DFT results

TaWC2 in P4/mmm
functional: r2SCAN
K0: 361 GPa

CuNi3O4 in I4/mmm
functional: r2SCAN+U
E_f: -1.08 eV per atom